(11$\bar{2}$0)-oriented SrPd$_2$In surface (P6$_3$/mmc, hexagonal), d$_{slab}$ = 9.2 Å / DFT-HSE06 / theoretical band gap 0.00 eV
Sc$_3$Ir$_2$Ga$_4$, (001) film, slab thickness of about 14 Å, indexed in the ordered cell, Ga atoms nearest the surface replaced with Pb / DFT-HSE06 / theoretical band gap 0.00 eV
LuPb$_2$ (I4/mmm, tetragonal) / DFT-r2SCAN / theoretical band gap 0.00 eV
(100)-oriented PtNi$_8$ surface (I4/mmm, tetragonal), d$_{slab}$ = 7.5 Å / DFT-PBEsol / theoretical band gap 0.00 eV